r2SCAN+rVV10 gives CdCuLiSe₄Si in I-4, #82 a magnetic moment of 0.00 μ_B/atom. r²SCAN predicts that GeSi₂ in I4₁/amd, #141 has a magnetic moment of 0.00 μ_B/atom. HSE06+D3 gives As₂Mg₄Te in P6₃/mmc, #194 a magnetic moment of 0.00 μ_B/atom. r2SCAN+rVV10 gives In₇MgSc₆Te₁₄ in R-3, #148 a magnetic moment of 0.00 μ_B/atom. r²SCAN predicts that In3Al5O12 in Ia-3d has a magnetic moment of 0.00 μ_B/atom. r2SCAN+U gives 2H-barium nickel trioxide a magnetic moment of 0.00 μ_B/atom. HSE06 predicts that disilicon tritelluride in P-3, #147 has a magnetic moment of 0.00 μ_B/atom. r²SCAN gives CoSc10AlTa2Nb10O48 in P1 a magnetic moment of 0.00 μ_B/atom. r²SCAN predicts that Ag₉MgRu₁₀Sc₁₀Zr₅ in I4, #79 has a magnetic moment of 0.00 μ_B/atom. r2SCAN+rVV10 gives thulium triiodide in Cmcm, #63 (remark: 4f moments left out) a magnetic moment of 0.00 μ_B/atom. r²SCAN gives Fe7Si in Pm-3 a magnetic moment of 2.24 μ_B/atom. r²SCAN gives AlCo₂Ni₅ in P4/mmm, #123 a magnetic moment of 0.80 μ_B/atom. r2SCAN+rVV10 predicts that KBaMgMn2As3 in P4/nmm has a magnetic moment of 0.00 μ_B/atom. r2SCAN+rVV10 predicts that AlC₃Y₃ in P6₃/m, #176 has a magnetic moment of 0.00 μ_B/atom. HSE06 predicts that Ga₂O₃₂Sn₂₃Sr₇ in P1, #1 has a magnetic moment of 0.00 μ_B/atom. r2SCAN+rVV10 predicts that Mo₁₀Nb₄P₇S₁₄ in P6₃, #173 has a magnetic moment of 0.00 μ_B/atom. r2SCAN+rVV10 gives PtZn in F-43m a magnetic moment of 0.00 μ_B/atom. r²SCAN predicts that Al₂₂Ca₃N₂₄ in P-3m1, #164 has a magnetic moment of 0.00 μ_B/atom. r2SCAN+rVV10 predicts that Al₆As₄Se₄Zn in P-42₁m, #113 has a magnetic moment of 0.00 μ_B/atom. r²SCAN predicts that Au₂Rh₂Sc₃ in I4/mmm, #139 has a magnetic moment of 0.00 μ_B/atom. r2SCAN+rVV10 predicts that Ba₂O₃Pt in Immm, #71 has a magnetic moment of 0.00 μ_B/atom. r2SCAN+rVV10 gives F₄NaOSb in C2/c, #15 a magnetic moment of 0.00 μ_B/atom. rev-vdW-DF2 predicts that F₄Ga₈O₁₂Pb in C2/m, #12 has a magnetic moment of 0.00 μ_B/atom. r2SCAN+U+rVV10 predicts that Mn₅O₁₂Te₂ in P-1, #2 has a magnetic moment of 0.00 μ_B/atom. r²SCAN predicts that RuSi₂ in I4/mmm, #139 has a magnetic moment of 0.00 μ_B/atom. PBEsol predicts that Zn2Al in P-3m1 has a magnetic moment of 0.00 μ_B/atom. r²SCAN gives AlFePt in P6₃/mmc, #194 a magnetic moment of 1.01 μ_B/atom. r2SCAN+rVV10 gives BaHf3Sb4 in Fmmm a magnetic moment of 0.00 μ_B/atom. r²SCAN gives Ag2CuPSe4 in I-4 a magnetic moment of 0.00 μ_B/atom. r2SCAN+rVV10 gives CsGe₂PtRb in P-1, #2 a magnetic moment of 0.00 μ_B/atom. r²SCAN predicts that BeMo₂N₄ in P6₃/mmc, #194 (remark: the magnetic order is undecided) has a magnetic moment of 0.07 μ_B/atom. r²SCAN predicts that N₅Zr₄ in I4, #79 has a magnetic moment of 0.00 μ_B/atom.